Computed values

Crystal & Symmetry & Case & Functional & Remark & Result \\
\hline
hydroxylated monoclinic-phase ZrO₂ (1̄11), bridging OH site density 4.5 per nm² & - & reaction O-H* + Ta(NtBu)(NEt2)3 → O-Ta(NtBu)(NEt2)2* + HNEt2 (first ligand exchange), 1.33 nm² cell & r2SCAN+rVV10 & - & zero-point correction to the activation barrier (from the adsorbed state) -0.02 eV; zero-point correction to the transition-state energy (relative to the separated reactants) -0.04 eV; zero-point correction to the adsorption energy before reaction -0.02 eV; zero-point correction to the reaction energy (from the separated reactants to the separated products) 0.00 eV \\
diamond-cubic germanium & Fd3̄m, no. 227 & oxygen-vacancy pair (Oᵢ–V(Ge)), net spin 0 μB at charge 0 and 1 μB at charge -1 & DFT (r2SCAN) & depends on the cell's size; such energies were too low in their lab check & vertical emission energy if radiative (electron capture at charge 0) 0.22 eV; vertical photoionization energy (electron release from charge -1) 0.36 eV; vertical emission energy if radiative (hole capture at charge -1) 0.09 eV; vertical photoionization energy (hole release from charge 0) 0.22 eV \\
SiF₃CH₃/HfSi(210) adsorption system (Si-terminated surface, crystal axes chosen so that b < c < a) & - & - & RPBE//rev-vdW-DF2 & the same calculation in rev-vdW-DF2 missed its lab check & adsorption energy (negative if bound) 0.00 eV; formation energy (against CH4(g), SiH4(g), HF(g) and H2(g)) -3.37 eV \\
CH₃OH(a) → CH₂OH(a) + H(a) on the Ru(0001) surface with a preadsorbed chlorine density of 5.9 atoms/nm² & - & 1.02 nm² cell & harmonic transition-state theory on RPBE//rev-vdW-DF2 & any barrier to entering the layer is left out & log10 of the reaction probability per collision from the gas (300 °C, if the layer doesn't block it) -12.0 \\
Si-H bond cleavage in Si(GeH₃)₃-H (SiGe cluster model) by aqueous NH₂O⁻ & - & 3 further explicit waters, etchant at 1 mol/L, associative path & ωB97M-V/SMD//B3LYP-D4 & this method missed its lab check & electronic energy of the reactant complex relative to the separated reactants -30.4 kJ/mol; electronic energy of the intermediate relative to the separated reactants (adduct) -53.4 kJ/mol; electronic energy of the second transition state relative to the separated reactants (Si-H breaks and H transfer) 31.6 kJ/mol; electronic energy of the product complex relative to the separated reactants -85.3 kJ/mol \\
amorphous InGaZnO_x (In/Ga/Zn molar ratio 1/3/2) & - & O atom (bonded to 3 Ga; 2.64 Å from the defect) at interstitial H (charge +1; as a hydroxyl; nearest metals Zn at 2.3 Å, Ga at 2.3 Å, Zn at 2.8 Å, Ga at 2.9 Å and Ga at 3.0 Å) & HSE06 on r2SCAN geometries & such values missed their lab check; a learned potential made the glass; includes a lasting rearrangement of the glass & quadrupole coupling C_Q of ¹⁷O 3.82 MHz \\
clean Ge(001)-2×1 & - & reaction AsH3(g) → AsH2* + H* (dissociative adsorption; AsH2 goes to the Ge atom and H to the P atom) at the two atoms of one dimer (bare Ge and bare P), 2.56 nm² cell & RPBE//r2SCAN+rVV10 & r2SCAN+rVV10 missed its lab check on barriers & transition-state energy (relative to the separated reactants) 0.51 eV; reverse barrier 1.47 eV \\
Ga₂O₃ (amorphous) & - & reaction Ga-O + HF → Ga-F + H-O of one molecule with one Ga-O bond, lowest found in a search over such bonds & r2SCAN+rVV10 & this method missed its lab check on reaction energies; a learned potential made the glass; the search is unsure in glasses with a metal; the attacked bond doesn't fully break & reaction energy (from the free gas and the empty glass, negative if favourable) -1.88 eV \\
4H-silicon carbide & - & fluorine-magnesium pair (Fᵢ–Mg(Si)), in its lowest form at each charge & HSEsol & not checked against measurements & relaxation volume (charge -1, Fermi level at the valence band top) 15.6 Å³; relaxation volume (charge -1, Fermi level at the conduction band bottom) 15.2 Å³; slope of the formation energy with tensile biaxial strain in the (001) plane (charge -1, Fermi level at the valence band top) -289 meV/%; slope of the formation energy with tensile strain under uniaxial stress along [100] (charge -1, Fermi level at the valence band top, minimum over orientations) -115 meV/%; slope of the formation energy with tensile strain under uniaxial stress along [100] (charge -1, Fermi level at the valence band top, maximum over orientations) -113 meV/% \\
(100) face of Si₀.₅Ge₀.₅, 2×1 reconstructed and covered with one hydrogen per dimer atom, after gaining 4.9 HCl units per square nanometer & - & recoil ejection of H from the surface, kick along the outward normal to the H atom, which has 1 H-Ge bond to the surface and lies 1.98 Å below the highest atom, 1.22 nm² cell at 0 K & DFT (r2SCAN) & on a coarse k-mesh that may miss the band edges & computed band gap of the slab (before the kick) 1.89 eV \\
alpha-NbO2 & I41/a & P on O's site, on the 16f site with 3 Nb neighbours at a mean 2.04 Å & DFT (r2SCAN) & a lower state may be missing & unpaired electrons (charge +1) 0.0; unpaired electrons (charge -1) 0.0 \\
amorphous In-Zn oxide (In:Zn = 2:1) & - & O atom (bonded to 3 In; to 4 In without the defect; 1.76 Å from the defect) at an O vacancy (charge +2; the missing O was bonded to 4 In and 1 Zn; nearest metals Zn at 2.3 Å, In at 2.4 Å, In at 2.4 Å, In at 2.5 Å and In at 2.8 Å) & LAK on r2SCAN geometries & such values missed their lab check; a learned potential made the glass; includes a lasting rearrangement of the glass & quadrupole coupling C_Q of ¹⁷O 3.52 MHz \\
amorphous In-Ga-Zn oxide (In:Ga:Zn = 4:1:1) & - & O atom (bonded to 2 In and 1 Ga at 1.79 to 2.15 Å), defect-free, quenched sample 6 & DFT (r2SCAN) & such values missed their lab check; a learned potential made the glass & quadrupole coupling C_Q of ¹⁷O 4.44 MHz; field-gradient asymmetry η 0.78 \\
Al₂O₃ film on a cation-terminated (001) In₀.₅Ga₀.₅As substrate & - & O atom (bonded to 1 Al at 1.80 Å, 1 Ga at 2.00 Å and 1 In at 2.14 Å; 5.0 Å from the defect's centre; 0.1 Å into the amorphous Al2O3 from the interface) at an O vacancy (charge 0; at the interface) in a stack & hybrid DFT (HSE06) & one small model of the interface; the alloy is an ordered stand-in; includes a wider rearrangement of the stack; its carriers may lie in a trap of the stack's own; atoms move off their sites & intrinsic-atomic-orbital (IAO) charge of O (ground state) -0.83 e \\
non-crystalline Ga-Zn oxide of metal composition Ga:Zn = 1:2 & - & O atom (bonded to 1 Ga and 2 Zn at 1.79 to 1.96 Å) (the higher in coupling of 2 such), defect-free, quenched sample 6 & HSE06 on r2SCAN geometries & such values missed their lab check; a learned potential made the glass & quadrupole coupling C_Q of ¹⁷O 5.16 MHz \\
bulk iron & Im-3m & etch reaction Fe(s) + Hhfac(g) → Fe(hfac)(g) + 0.5 H2(g) & rev-vdW-DF2//r2SCAN+rVV10 & only r2SCAN+rVV10 has a lab check's verdict; another spin state is close in energy & overall reaction energy per atom removed 2.86 eV \\
Ru diffusion along the Σ5 (001) twist grain boundary in fcc Ir & - & - & DFT (r2SCAN) & this method missed its lab check; not relaxed in its magnetic state & activation energy in the easiest direction minus the bulk's -1.68 eV; activation energy in the easiest direction minus the bulk's, plus the segregation energy -1.73 eV \\
CHCHNH₂ adsorbed on the Co/Si-terminated CoSi₂(110) surface & - & - & optB88-vdW//rev-vdW-DF2 & the same calculation in rev-vdW-DF2 missed its lab check & formation energy (against CH4(g), NH3(g) and H2(g)) 1.63 eV \\
the gas-phase protolysis SnCl2 + CH3CH2OH → Sn(CH3CH2O)Cl + HCl & - & - & PW6B95-D3(BJ)//ωB97X-D3(BJ) & - & reaction enthalpy at 298 K 51.1 kJ/mol \\
GaAs (gallium arsenide) & F4̄3m, no. 216 & Ga-site Ti in the core of the 30° Ga-core Shockley partial, Burgers vector 1/6⟨112⟩, line along ⟨110⟩, glide plane (111), core structure: glide set, with its core atoms paired along the line, one defect per 16.0 Å of line & DFT (r2SCAN) & this method missed its lab check in Si & binding energy to the dislocation (positive if they attract, charge 0) 0.41 eV; binding energy to the dislocation (positive if they attract, charge +1) 0.55 eV \\
amorphous InGaZnO4 with 6.9 OH per nm² & - & C atom (bonded to 3 H and Pt; one of 3 alike) of intact adsorbed Pt(MeCp)Me3, coverage 0.86 per nm² & r2SCAN on r2SCAN+rVV10 geometries & one small patch, and a learned potential made the glass; the surface is metastable, as it has a lower form; partly dissociated, with a bond stretched by over 18%; a bond of the surface opens & Bader charge of C (ground state) -0.06 e; Bader charge of C (with the core hole, counting its charge) -1.02 e; adsorbate's gain of Bader electrons with the core hole (which overstates the charge transfer) 0.21; range of the initial-state C 1s shifts over the like atoms (highest less lowest) 0.18 eV \\
Ta on Hf's site near the interface of monoclinic HfO2(001) on amorphous SiO2 & - & 1.0 Å into the monoclinic HfO2 from interface 2, at a site bonded to 7 O, Fermi level at the VBM of monoclinic HfO2, against bcc Ta and hcp Hf & HISS & one site in one model; a hybrid's energy for a metal is a doubtful reference; not checked against measurements & formation energy (charge +1) -2.01 eV; formation energy (charge 0) 3.39 eV; formation energy (charge -1) 9.85 eV \\
non-crystalline In-Zn oxide of metal composition In:Zn = 5:1 & - & In atom (bonded to 6 O; 3.92 Å from the defect) at an O vacancy (charge 0; the missing O was bonded to 3 In; nearest metals In at 1.7 Å, In at 1.8 Å, In at 2.1 Å, In at 3.5 Å and In at 3.8 Å) & LAK on r2SCAN geometries & such values missed their lab check, which had only other elements; a learned potential made the glass; it may ionize in a larger cell & quadrupole coupling C_Q of ¹¹⁵In 184 MHz \\
ScAl & Pm3̄m, no. 221 & tungsten diffusion by exchange with a vacancy, starting from W on Sc's site and a vacancy of Sc, whose lowest pair has W moved to Al's site & optB86b-vdW on r2SCAN geometries & not checked against measurements; activation energies built on it missed their lab check & migration barrier (in all three dimensions) 2.01 eV; top of the highest hop in which the guest moves (above the lowest guest-vacancy pair) 2.01 eV \\
2H-MoSe₂:Os (P63/mmc, [Os] = 6.7×10²⁰ cm⁻³, 4.17% of Mo sites) & - & bulk layered crystal, periodic array of neutral dopants, at the undoped r2SCAN+rVV10 lattice, site symmetry mm2, no spin-orbit coupling & TASK on r2SCAN+rVV10 geometries & not checked against measurements; another form is close in energy, and other methods may prefer it & shift on doping of the lowest level into which the conduction band edge splits -0.187 eV; spectral weight of the lowest level into which the conduction band edge splits 16 %; shift on doping of the second-lowest level into which the conduction band edge splits -0.130 eV; spectral weight of the second-lowest level into which the conduction band edge splits 12 %; shift on doping of the third-lowest level into which the conduction band edge splits -0.009 eV; spectral weight of the third-lowest level into which the conduction band edge splits 46 % \\
amorphous InGaZnO_x (In/Ga/Zn molar ratio 1/4/1) & - & In atom (bonded to 5 O at 2.04 to 2.51 Å), defect-free, quenched sample 3 & HSE06 on r2SCAN geometries & such values missed their lab check, which had only other elements; a learned potential made the glass & quadrupole coupling C_Q of ¹¹⁵In -312 MHz \\
HF₂⁻-mediated Hf–O bond breaking with NH₄⁺ participation in the HfO₂ model compound Hf(OH)₃-OHf(OH)₃ in water & - & 3 further explicit waters, etchant at 1 mol/L, its parts already together, a path on which the metal first binds the new group & ωB97M-V/SMD//B3LYP-D4 & this method missed its lab check; no saddle was found, so a constrained structure stands in for it; includes the metal's uptake of water; the metal may hold too few waters; forms with a further bridge, which can be much lower, were left out & electronic energy of the first transition state relative to the separated reactants (Hf-F forms) -165.7 kJ/mol \\
low-cristobalite SiO₂(101) (single-silanol coverage: 4.9 nm⁻²) & - & gain peak (mostly the O-H stretch of hydrogen-bonded OH bonded to Si) in the infrared difference spectrum (after less before, reacting groups only, field normal to the surface, 20 cm-1 line width) of the step O-HfI3* + H2S → O-HfI2(SH)* + HI (earlier: HfI4 binds at O-H and loses I as HI), 1.6 nm² cell & r2SCAN+rVV10 & not checked against measurements; the product may have lower forms & infrared intensity gained (per cell, as that of one line of the same height) 210 km/mol \\
WSe₂ (tungsten diselenide) & - & W recoil, 2H polytype, bonded to 6 Se, 150-atom cell at 0 K, at r2SCAN+rVV10's lattice, kicked about 3° off [-1010], 38° from pointing at a bonded neighbour, on a line that passes 1.6 Å from the W atom 2.9 Å ahead, one trajectory after a recoil of 42.8 eV & r2SCAN molecular dynamics & - & time of the highest potential energy 106.1 fs; distance of the struck atom from its site (at the highest potential energy) 3.04 Å; closest Se-Se approach in the cell 2.04 Å; closest Se-W approach in the cell 1.90 Å; closest W-W approach in the cell 1.98 Å \\
amorphous InGaZnO_x (In/Ga/Zn molar ratio 2/1/1) & - & O atom (neighbours In at 2.10 Å (which has 5 O), In at 2.12 Å (5 O), In at 2.25 Å (6 O), In at 2.41 Å (6 O)), defect-free, quenched sample 5, 1 eV broadening, energy scale calibrated to ZnO's measured peak & r2SCAN with half a core hole & not checked against measurements; a learned potential made the glass & peak cross-section of the O K-edge absorption (1st of 2 peaks) 1.53 Mb; peak cross-section of the O K-edge absorption (2nd of 2 peaks) 0.87 Mb \\
bare hexagonal La₂O₃(0001) surface & - & O atom (bonded to C, and to 2 La of the surface) of intact adsorbed HCOOH, coverage 0.83 per nm² & r2SCAN ΔSCF on r2SCAN+rVV10 geometries & not checked against measurements; at best metastable, as a reacted form is lower; a bond of the surface opens; a little less sure, as it converged slowly & core-level O 1s binding-energy shift (relative to O bonded to C in gaseous HCOOH) -3.72 eV; final-state (screening) part of the O 1s shift (relative to O bonded to C in gaseous HCOOH) -2.32 eV \\
an O vacancy with added NH near the interface of amorphous Al2O3 on monolayer MoS2 & - & 1.5 Å into the amorphous Al2O3 from interface 1 & r2SCAN+rVV10 & one site in one model; includes a wider rearrangement of the stack; a lower structure may be missing; not checked against measurements & passivation reaction energy (negative if exothermic) exchanging atoms with N2 molecules and H2 molecules (Fermi level at mid-gap of monolayer MoS2) -0.37 eV; passivation reaction energy (negative if exothermic) from NH3, releasing H2 (Fermi level at mid-gap of monolayer MoS2) 0.62 eV \\